Calculated properties

CrCo in Pm-3m was studied in DFT (r2SCAN), where its energy above hull equals 179 meV/atom, its cohesive energy equals 3.93 eV/atom, its states at Fermi level equals 0.60 per eV per atom, its unenhanced Sommerfeld coefficient equals 2.84 mJ/(mol K²) and its density equals 8.09 g/cm³. CaIn7 in Fm-3m was studied in DFT (r2SCAN), where its energy above hull equals 43 meV/atom. Within r2SCAN+rVV10, Ba6SeS4 in Cmcm is found to have an energy above hull of 61 meV/atom, a cohesive energy of 4.73 eV/atom, a states at Fermi level of 0.31 per eV per atom, an unenhanced Sommerfeld coefficient of 8.0 mJ/(mol K²) and a density of 4.48 g/cm³. Within r2SCAN+rVV10, Sr5As2 in No. 15 is found to have an energy above hull of 58 meV/atom, a states at Fermi level of 0.012 per eV per atom and an unenhanced Sommerfeld coefficient of 0.21 mJ/(mol K²). Within DFT (r2SCAN), V3CrMn4 in No. 123 is found to have an energy above hull of 2 meV/atom. Within r2SCAN+rVV10, C20H22F6S2Sb in No. 2 is found to have an energy above hull of 110 meV/atom, a cohesive energy of 4.72 eV/atom, a density of 1.91 g/cm³ and a formation energy with spin-orbit coupling of -0.404 eV/atom. Within DFT (r2SCAN), CsPoF6 in No. 166 is found to have an energy above hull of 0.0 meV/atom, a cohesive energy of 3.37 eV/atom, a density of 4.68 g/cm³ and a formation energy with spin-orbit coupling of -2.250 eV/atom. Co(CO3)(O2) in No. 1 was studied in r2SCAN+U+rVV10, where its energy above hull equals 124 meV/atom and its density equals 3.06 g/cm³. Within r2SCAN+U, CoF3 in P3121 is found to have an energy above hull of 15 meV/atom and a density of 3.50 g/cm³. In the lab, CoF3 (hexagonal, R-3c) shows a density of 3.88 g/cm³. TiF2 in No. 7 was studied in r2SCAN+U+rVV10, where its energy above hull equals 348 meV/atom and its density equals 3.93 g/cm³. In the lab, TiF2 (phase not stated) shows a density of 3.79 g/cm³ (powder, 298 K). TiNb3Mn4 in No. 123 was studied in DFT (r2SCAN), where its energy above hull equals 57 meV/atom. In5Sn in No. 155 was studied in DFT (r2SCAN), where its energy above hull equals 69 meV/atom. MgSnP14 in No. 62 was studied in DFT (r2SCAN), where its energy above hull equals 6 meV/atom. BaMg2IrGa in P4/mmm was studied in DFT (r2SCAN), where its energy above hull equals 0.0 meV/atom, its cohesive energy equals 3.54 eV/atom, its states at Fermi level equals 0.26 per eV per atom, its unenhanced Sommerfeld coefficient equals 3.10 mJ/(mol K²) and its formation energy with spin-orbit coupling equals -0.450 eV/atom. Within r2SCAN+rVV10, Pr6RhBr10 in P-1 (remark: 4f levels left out) is found to have an energy above hull of 20 meV/atom, a density of 4.98 g/cm³ and a net moment without 4f moments of 0.00 μB per formula unit. RbU(SO4)2 in No. 194 was studied in r2SCAN+U, where its energy above hull equals 22 meV/atom. Rb6ReP4 in P63mc was studied in r2SCAN+rVV10, where its energy above hull equals 0.0 meV/atom, its cohesive energy equals 2.94 eV/atom, its states at Fermi level equals 0.15 per eV per atom, its unenhanced Sommerfeld coefficient equals 4.0 mJ/(mol K²) and its density equals 3.57 g/cm³. TiNbMn2 in No. 225 was studied in DFT (r2SCAN), where its energy above hull equals 36 meV/atom. V6O5F19 in P1 was studied in r2SCAN+U+rVV10, where its energy above hull equals 27 meV/atom. Within r2SCAN+rVV10, Ba3PtN in P21/m is found to have an energy above hull of 119 meV/atom, a cohesive energy of 4.12 eV/atom, a states at Fermi level of 0.13 per eV per atom, an unenhanced Sommerfeld coefficient of 1.55 mJ/(mol K²) and a density of 5.62 g/cm³. UNiSi in No. 62 was studied in DFT (r2SCAN), where its energy above hull equals 31 meV/atom, its cohesive energy equals 5.48 eV/atom, its states at Fermi level equals 0.67 per eV per atom, its unenhanced Sommerfeld coefficient equals 4.77 mJ/(mol K²), its density equals 10.64 g/cm³ and its formation energy with spin-orbit coupling equals -0.574 eV/atom. Within r2SCAN+rVV10, K6OBr3 in R-3c is found to have an energy above hull of 18 meV/atom, a cohesive energy of 2.82 eV/atom and a density of 2.41 g/cm³. Sr2CrO4 in Cmce was studied in r2SCAN+U, where its energy above hull equals 0.0 meV/atom and its density equals 5.31 g/cm³. In7Ga5 in Pmm2 was studied in DFT (r2SCAN), where its energy above hull equals 96 meV/atom.